Simulation summary

When indium vacancy with 2 incorporated hydrogen atoms near the interface of amorphous HfO₂ on amorphous In₂O₃ (3.0 Å into the amorphous In2O3 from interface 1) is calculated with HISS (remark: one site in one model; a metastable level in HSE06; includes a wider rearrangement of the stack; a broken-symmetry spin state; the same calculation in HSE06 missed its lab check), the transition level above valence band of amorphous In2O3 (+5/+4) is 1.77 eV and the transition level above valence band of amorphous In2O3 (+4/+3) is 1.00 eV.